Task: estimate the PET-OMat-S (machine-learned potential) result for the (101) surface plane of Hf5PtZn4 (space group P4/mmm, no. 123) (6.5 Å thick layer).
Answer: specific surface energy 1.6 J m⁻²

Task: estimate the DFT (r2SCAN) result for a neutral I vacancy (V_{I}) (site 1 of 2) in KNa2YI6 (space group R3, no. 146) (30-atom simulation cell).
Answer: M_tot per cell 1 μ_B and highest spin magnetic moment among all atomic sites 0.294 μ_B